Simulation summary

formula  system  functional  remark  result
interstitial H in amorphous Sn-Zn-O with an Sn/Zn atomic ratio of 2/1  averaged across sites  DD-PBE0  a learned potential made the glass; not checked against measurements; some of its traps are shallow in r2SCAN, and may ionise in a larger cell  E(OH beside 2 trapped e⁻) − E(hydride) at charge -1 -1.00 eV
t-phase Hf0.5Zr0.5O2 (P42/nmc) doped with 6.25% Sc (cation-site basis) and 3.12% H (anion-site basis)  σ = 0, single SQS configuration, Hf15Zr15Sc2O62H2  r2SCAN+rVV10  -  mean Born dynamical charge of Sc 3.97 e; mean Born dynamical charge of Hf 5.30 e; mean Born dynamical charge of Zr 5.36 e; mean Born dynamical charge of O -2.68 e; mean Born dynamical charge of H -0.94 e